{"formula": "layered hexagonal (held flat) AlN with Sc on 16.7% of the cation sites, with the dopants filling adjacent basal planes in turn", "case": "stress-free, Al40Sc8N48 cell", "xc": "r2SCAN+rVV10", "remark": "not checked against measurements", "energy relative to the wurtzite phase [meV per formula unit]": 144.5}
{"formula": "the gas-phase dissociative ionization e⁻ + InBr3(py) → InBr3⁺ + pyridine + 2 e⁻", "case": "py: pyridine", "xc": "r2SCAN-D4//ωB97X-D3(BJ)", "remark": "not checked against measurements", "thermochemical threshold energy at 0 K [eV]": 11.33}
{"formula": "a-SiO2 (normal density, bond-switching model)", "case": "one NH3 molecule, at one supercell's bottleneck, ringed by 7 Si and 7 O atoms and centred 2.23 Å from the nearest atom of the empty host, with a closest H–O contact of 1.87 Å", "xc": "transition-state theory on r2SCAN+rVV10", "remark": "not checked against measurements; the glass is a bond-switching model; a lower path may be missing; uncertain by an order of magnitude or more; a real film may be far more permeable", "log10 of the permeability in mol/(m s Pa) (that cell's, dilute gas, 200 °C)": -20.8, "log10 of the permeability in mol/(m s Pa) (that cell's, dilute gas, 400 °C)": -19.2, "log10 of the permeability in mol/(m s Pa) (that cell's, dilute gas, 900 °C)": -17.5}
{"formula": "aqueous-phase reaction between H2O2 and SiH(SiH3)2(SiH2OH) forming H2O and SiH(SiH3)2(OSiH2OH)", "case": "un-ionized molecules at 1 M in pure water, without explicit solvation", "xc": "DLPNO-CCSD(T)/CBS//B3LYP-D4 plus ωB97M-V/SMD solvation", "remark": "checked against only a few measurements", "Gibbs energy of reaction at 25 °C [kJ/mol]": -519.4}
{"formula": "reduced-density amorphous InGaZnO4 (ρ = 4.75 g cm⁻³)", "case": "Zn atom (bonded to 4 O; 3.51 Å from the defect) at interstitial H (charge -1; as H on metal; nearest metals In at 1.8 Å, Ga at 2.7 Å, Zn at 2.8 Å, Ga at 3.1 Å and In at 3.3 Å)", "xc": "r2SCAN meta-GGA", "remark": "such values missed their lab check; a learned potential made the glass; usually not the lowest form at this charge; the sign means little, as η is near 1", "quadrupole coupling C_Q of ⁶⁷Zn [MHz]": 30.3, "field-gradient asymmetry η": 0.93}
{"formula": "the reaction BF3* → BF2* + F* on W(110)", "xc": "harmonic transition-state theory on RPBE//rev-vdW-DF2", "log10 of the forward rate constant in s⁻¹ (200 °C)": 10.4, "log10 of the forward rate constant in s⁻¹ (300 °C)": 10.9, "log10 of the forward rate constant in s⁻¹ (400 °C)": 11.2, "log10 of the backward rate constant in s⁻¹ (300 °C, per site at unit coverages)": 10.6, "log10 of the reaction probability per collision from the gas (300 °C)": -6.2}
{"formula": "Ti(NMe2)4 adsorbed on a free monolayer of h-BN", "case": "molecular adsorption, coverage 0.74 nm⁻²", "xc": "rev-vdW-DF2//r2SCAN+rVV10", "remark": "not checked against measurements", "adsorption energy (negative if bound) [eV]": -0.57}
{"formula": "H-precovered Si(001)-(2×1), reaction site excepted, with one Ga atom as the nearest non-bonded top-layer neighbour of like type", "case": "reaction Cl* + H* → HCl(g) (recombinative desorption) at neighbouring atoms of two dimers in one row (Si-Cl and Si-H), Ga without H, 2.36 nm² supercell", "xc": "RPBE//r2SCAN+rVV10", "remark": "not checked against measurements", "reaction energy (to the separated products) [eV]": 2.75}